monoclinic P21/c HfO2 with 6.25% cation-site Fe doping and 1.56% of O sites vacant for charge compensation, fully relaxed, single Hf30Fe2O63 SQS | r2SCAN+rVV10 (remark: not checked against measurements) | orientationally averaged ε∞ 4.67
amorphous InGaZnO4, In atom (neighbours O at 2.09, 2.14, 2.20, 2.28 and 2.31 Å; H at 1.83 Å; nearest metal Zn at 3.00 Å; 1.83 Å from the defect) at an O vacancy holding one H (charge -1; as H on metal; the missing O was bonded to 3 In and 1 Zn; nearest metals Zn at 1.7 Å, In at 2.0 Å, In at 2.3 Å, In at 2.3 Å and Zn at 3.0 Å) | r²SCAN (remark: not checked against measurements; a learned potential made the glass; it may ionize in a larger cell; metals trap two of the electrons, and in HSE06 such forms are almost never as stable as charge +1; without the cell's charged background, about 0.2 eV higher per unit of positive charge; with the core hole its sign may differ) | initial-state In 1s core-level shift (CLS) from the mean In binding energy in the defect-free film -0.14 eV | In 1s binding energy shift without final-state effects, relative to the same atom in the absence of the defect -0.10 eV
monoclinic Ga2O3, Li-for-Ga substitution (Li_Ga), 6-coordinate Ga site, mean Ga–O bond length 2.00 Å, spin-only moments 1 μB (charge -1) and 0 μB (charge -2), charge -1 in a higher-lying local minimum | DD-r2SCAN | ΔQ (-1/-2) 2.28 amu^½ Å | largest atomic displacement between the -1 and -2 charge states 0.18 Å
ZrGa2 (Cmmm), r2SCAN-optimized geometry with lattice parameters a < c < b | LAK | Fermi velocity averaged over the Fermi surface 6.74 ×10⁵ m/s
rock-salt-structured MgO with Mg-site Be substitution (1 in 16 f.u.), (111) film clamped to the lattice of NbN, space group Cm, pseudocubic axes a ≤ b ≤ c | GGA-PBEsol (remark: not checked against measurements) | cell length a 4.297 Å | b-axis lattice constant 4.306 Å | unit-cell edge length c 4.306 Å | V/f.u. 19.87 Å3 | maximum angular distortion of the unit cell from 90° 2.4 degrees
amorphous In-Ga-Zn-O (In:Ga:Zn = 2:1:1), O atom (bonded to 1 In, 1 Ga and 1 Zn at 1.83 to 2.17 Å), quenched sample no. 7, free of defects | LAK on r2SCAN geometries (remark: such values missed their lab check; a learned potential made the glass) | ¹⁷O quadrupolar coupling constant C_Q 4.67 MHz
aqueous conversion of [Zr(NH2O)(OH)3(H2O)2] (pentagonal bipyramidal, singlet, ligand bound by 1 O on N and 1 amine N) to [Zr(NH2OH)(OH)4(H2O)] (octahedral, singlet, ligand bound by 1 O on N, protonated at amine N), balanced by liquid water; ligand, in any protonation state: hydroxylamine | ωB97M-V/SMD//B3LYP-D4 with 12 explicit outer waters and a learned potential's vibrations (remark: not checked against measurements; unsure by about 10 kJ/mol) | ΔG° at 25 °C 4.0 kJ mol⁻¹
(111)-oriented SrTiO3/SrZrO3 perovskite superlattice, 3/1 cation-plane stacking, zero stress, P-1 symmetry | r2SCAN+rVV10 (remark: not checked against measurements) | greatest distance of any O atom from its ideal site 0.31 Å